Calculated properties

ThSeF2 (Pmmn) by r2SCAN meta-GGA -> E_f -3.6 eV/atom
NbGa (Cmmm, #65) by DFT (PBEsol) -> E_f -0.3 eV/atom